Computed values

formula & space group & system & method & remark & result \\
\hline
rhombohedral perovskite lanthanum aluminium oxide & - & N$_{O}$ center, total spin moment of 1 μB in the +2 charge state and 2 μB in the +1 charge state, with a metastable structure in the +1 charge state & HSE06 & one charge is never the lowest (negative U); a lower electronic state was found; such values missed their lab check & relaxation energy (charge +2, from the geometry of charge +1) 1.51 eV; Huang Rhys factor (charge +2, from the geometry of charge +1) 57; effective phonon energy (charge +2, along the +2/+1 configuration coordinate) 22 meV; effective phonon energy (charge +1, along the +2/+1 configuration coordinate) 22 meV; emission width at 0 K (hole capture at charge +1) 0.52 eV \\
amorphous In$_2$O$_3$ (a-In$_2$O$_3$) & - & O atom (bonded to 4 In; 3.11 Å from the defect) at an O vacancy (charge +2; the missing O was bonded to 3 In; nearest metals In at 2.1 Å, In at 2.2 Å, In at 2.5 Å, In at 3.4 Å and In at 3.8 Å) & LAK on r2SCAN geometries & such values missed their lab check; a learned potential made the glass & quadrupole coupling C_Q of ¹⁷O 1.33 MHz \\
five-coordinate site of α-AlF$_3$(01$\bar{1}$2) & - & reaction Al* + 3 F* + 2 CH3COOH(g) → Al vacancy + AlF(CH3COO)2(g) + 2 HF(g) at a top Al atom (originally bonded to 5 F), in-plane supercell area: 1.92 nm2 & RPBE//r2SCAN+rVV10 & r2SCAN+rVV10 missed its lab check on which materials etch & overall reaction energy per atom removed 3.15 eV \\
gaseous BCl3(SMe2) & - & name: trichloro(dimethyl sulfide)boron & binary-encounter-Bethe (BEB) theory on G0W0 levels//ωB97X-D3(BJ) & not checked against measurements & total electron-impact ionization cross section at 12 eV 0.670 Å²; total electron-impact ionization cross section at 15 eV 3.32 Å²; total electron-impact ionization cross section at 20 eV 8.55 Å²; total electron-impact ionization cross section at 30 eV 15.8 Å²; total electron-impact ionization cross section at 50 eV 21.4 Å²; total electron-impact ionization cross section at 70 eV 22.3 Å² \\
non-crystalline Ta$_2$O$_5$ & - & reaction Ta-O + H2S → Ta-SH + H-O of one molecule with one Ta-O bond, scission of a representative 1.87 Å bond, with 6 O around the attacked tantalum and 2 Ta subtending 135° at the leaving oxygen & r2SCAN+rVV10 & a learned potential made the glass & calculated gap of the cell at Γ (before the molecule comes) 3.66 eV \\
aqueous-phase scission of the silicon–oxygen bond in SiF$_3$-OSiH$_3$ (a molecular model for SiO$_2$) by the F⁻ ion & - & 1 extra explicit H2O, 1 M etchant, associative mechanism & ωB97M-V/SMD//B3LYP-D4 & this method missed its lab check; the change with temperature is unreliable; with so few waters the barrier may be far off & Gibbs energy barrier at 80 °C (largest rise from the reactants or any minimum reached first, even off the path) 76.9 kJ/mol; log10 of the Eyring rate per bond in s⁻¹ (80 °C, 1 mol/L of etchant) 1.5 \\
O2 adsorbed on amorphous Si3N4 with 4.3 F and 4.3 NH per nm² & - & coverage 0.86 per nm², intact & r2SCAN+rVV10 & one small patch, and a learned potential made the glass; the surface is metastable, as it has a lower form; at best metastable, as a reacted form is lower in r2SCAN+rVV10 & net Bader charge on the adsorbate -0.01 e; vacuum level shift on adsorption -0.03 eV; magnitude of the adsorbate's Hirshfeld spin moment 1.97 μB \\
diffusion of the interstitial O in bulk C54 TiSi2 & - & - & RPBE+D4 & the same calculation in r2SCAN missed its lab check & migration barrier 0.35 eV \\
TaC & Fm-3m & Br trapped at a vacancy of Ta, Br next to 5 Ta and 9 C, host C displaced off the lattice sites, including the vacancy's formation, Br taken from Br2 gas, removed Ta referred to the pure element & r²SCAN & not checked against measurements & solution energy (without zero-point energy) 8.94 eV; solution energy (with zero-point energy) 8.98 eV \\
amorphous indium zinc oxide with an atomic In:Zn ratio of 5:1 & - & O atom (of a hydroxyl; neighbours In at 2.22 Å (which has 5 O), In at 2.26 Å (5 O), In at 2.27 Å (6 O); H at 1.002 Å; 1.0 Å from the defect) at interstitial H (charge +1; as a hydroxyl; nearest metals In at 2.5 Å, In at 2.6 Å, In at 2.7 Å, In at 2.8 Å and Zn at 2.9 Å) & LAK ΔSCF on r2SCAN geometries & a learned potential made the glass; without the cell's charged background, about 0.2 eV higher per unit of positive charge & core-level O 1s binding-energy shift (relative to its element's mean in the defect-free film) 1.47 eV \\
O_i near the interfaces of HfO$_2$ with a SiO$_2$ interlayer on Si(110) & - & in amorphous SiO$_2$, 0.0 Å from interface 1 (SiO$_2$ on the top Si(110) surface), bonded to 2 Si for q = +2 and 2 Si for q = 0 & HSE06 & one site in one model; its rebonding leaves an atom further out short of a bond; a charge may be bound only by the small cell & net spin moment (charge state +2) 0.00 μB; length of the O atom's shortest bond, to Si (charge state +2) 1.609 Å; intrinsic atomic orbital (IAO) charge of the O atom (charge state +2) -0.89 e \\
2H-aluminium nitride & - & Be$_{Al}$-Sc$_{Al}$ associate, charge 0, spin 1/2, about C1 symmetry, nucleus: Be with 3 N at 1.68 to 1.74 Å, part of the defect, 2.6 Å from the atom with the most spin & DD-PBE0 on HSE06 geometries & - & isotropic ⁹Be hyperfine coupling a 0.98 MHz; axial ⁹Be hyperfine coupling b (A∥ = a + 2b) -0.55 MHz; quadrupole coupling eQVzz/h of ⁹Be 2.03 MHz; net spin on the atom (in its Voronoi cell) 0.006 electrons \\
process H$_2$O + Si(OH)$_3$(SbH$_2$) → Si(OH)$_4$ + SbH$_3$ in the aqueous phase & - & 1 M undissociated species in pure water, implicit solvent only & ωB97M-V/SMD//B3LYP-D4 & checked against only a few measurements & Gibbs energy of reaction at 25 °C -97.0 kJ/mol; electronic energy of reaction -80.9 kJ/mol \\
HfO$_2$ (hafnium(IV) oxide) & Pca2$_1$ & La$_{Hf}$-Mg$_{Hf}$ associate, lowest-energy configuration for each charge state & DD-r2SCAN & not checked against measurements & relaxation volume (charge -1, Fermi level at the valence band top) 11.6 Å³; relaxation volume (charge -1, Fermi level at the conduction band bottom) 9.8 Å³; slope of the formation energy with tensile biaxial strain in the (001) plane (charge -1, Fermi level at the valence band top) -171 meV/%; slope of the formation energy with tensile strain under uniaxial stress along [100] (charge -1, Fermi level at the valence band top) -48 meV/% \\
clean AlAs(110) & - & reaction Te(C2H5)2(g) → TeC2H5* + C2H5* (dissociative adsorption; TeC2H5 goes to the As atom and C2H5 to the Al atom) at two bonded surface atoms (bare Al and bare As), 1.36 nm² cell & HSE06-D3(BJ)//r2SCAN+rVV10 & r2SCAN+rVV10 missed its lab check on barriers & activation barrier (from the adsorbed state) 1.87 eV; transition-state energy (relative to the separated reactants) 0.07 eV; reverse barrier 1.98 eV \\
the gas-phase dissociative ionization e⁻ + SnCl3(NCO) → SnCl3⁺ + NCO + 2 e⁻ & - & - & CCSD(T)//ωB97X-D3(BJ) & not checked against measurements & thermochemical threshold energy at 0 K 12.25 eV \\
Re diffusion along the coincidence interface of Mo(110) with β-Si3N4(0001) & - & matched at 15:2 surface cells, rotated by 19.5°, Si3N4 strained by 3.6% and 1.5% & RPBE & the same calculation in r2SCAN missed its lab check; an idealized interface & segregation energy from its most stable site in bulk Mo (negative if bound) -0.43 eV \\
gaseous Ni(MeCp)(allyl) & - & name: (allyl)(methylcyclopentadienyl)nickel & G0W0@ωB97X-D3(BJ)//ωB97X-D3(BJ) & not checked against measurements & binding energy of occupied level 13 (counted from the highest, with levels of like energy grouped) 13.7 eV; binding energy of occupied level 14 (counted from the highest, with levels of like energy grouped) 14.5 eV; binding energy of occupied level 15 (counted from the highest, with levels of like energy grouped) 14.5 eV; binding energy of occupied level 16 (counted from the highest, with levels of like energy grouped) 16.2 eV; binding energy of occupied level 17 (counted from the highest, with levels of like energy grouped) 16.6 eV; binding energy of occupied level 18 (counted from the highest, with levels of like energy grouped) 17.4 eV \\
amorphous InGaZnO_x (In/Ga/Zn molar ratio 1/1/4) & - & Ga atom (bonded to 4 O; 3.62 Å from the defect) at an O vacancy (charge 0; the missing O was bonded to 1 In and 3 Zn; nearest metals Zn at 1.5 Å, Zn at 1.6 Å, Zn at 1.6 Å, In at 2.4 Å and Zn at 3.6 Å) & LAK on r2SCAN geometries & such values missed their lab check; a learned potential made the glass; the sign means little, as η is near 1 & quadrupole coupling C_Q of ⁷¹Ga 10.4 MHz \\
adsorbed RhF$_6$ on RhAl(110) (mixed Al/Rh termination, C$_2$H$_5$ precoverage 4.0 nm⁻²) & - & periodic surface cell of 1.01 square nanometres & rev-vdW-DF2 & the layer rearranges into a higher form than its reference, and a lower one may exist; an adsorbed state may be short-lived; it may split as it lands & shortest bond from adsorbate Rh to surface Rh 2.95 Å; shortest bond from adsorbate F to surface Al 1.77 Å; longest Rh-F bond length within the adsorbate 2.23 Å \\
amorphous indium gallium oxide with an atomic In:Ga ratio of 3:1 & - & Ga atom (bonded to 5 O; to 6 O without the defect; 2.13 Å from the defect) at an O vacancy (charge 0; the missing O was bonded to 2 In and 1 Ga; nearest metals In at 1.9 Å, In at 2.1 Å, Ga at 2.1 Å, In at 3.4 Å and In at 3.5 Å) & HSE06 on r2SCAN geometries & such values missed their lab check; a learned potential made the glass; it may ionize in a larger cell & quadrupole coupling C_Q of ⁷¹Ga -22.9 MHz \\
bare Cu(111) & - & C atom (bonded to 3 H and C; one of 12 alike) of intact adsorbed Hf(OtBu)4, coverage 0.67 per nm² & r2SCAN ΔSCF on r2SCAN+rVV10 geometries & its lab check passed, but had no case like this; a charge-transfer final state, so the main line may lie higher & core-level C 1s binding energy (from the Fermi level, calibrated to one measured line) 284.75 eV \\
excess nitrogen atom in a-TaC & - & neglecting quantum-mechanical tunneling, mean for the set of cells & PBEsol + harmonic transition-state theory on rescaled r2SCAN geometries and vibrations & not checked against measurements; the glass itself settled at a site, which makes this unsure; a cell of the glass isn't fully settled; the settled glass's own saddles weren't calculated, which makes the barrier unsure; a most stable site has a host atom moved to another place, and a lower one may have been missed; the chain of hops may not join up in DFT; a site's energy may be too low, if the glass itself settled; an unconverged hop may be higher; for H in metallic glasses such barriers are mostly above the measured ones; a learned potential made the glass; may be off by several orders of magnitude & log10 of the diffusivity in m²/s (25 °C) -71.7; log10 of the diffusivity in m²/s (100 °C) -58.6; log10 of the diffusivity in m²/s (400 °C) -35.5 \\
non-crystalline La$_2$Hf$_2$O$_7$ & - & reaction Hf-O + NH3 → Hf-NH2 + H-O of one molecule with one Hf-O bond, at one typical 2.02 Å bond of the attacked HfO6 unit, leaving O shared by 2 Hf and 1 La, its other bonds at 104° and 138° to this one & r2SCAN on r2SCAN+rVV10 geometries & the same calculation in r2SCAN+rVV10 missed its lab check on reaction energies; a learned potential made the glass; other bonds change too; the search is unsure in glasses with a metal; the attacked bond doesn't fully break & reaction energy (from the free gas and the empty glass, negative if favourable) 2.11 eV \\